First-principles data

DFT-LDA gives hexagonal GaInO3 in P6_3/mmc, hexagonal a formation energy of -2.1 eV per atom.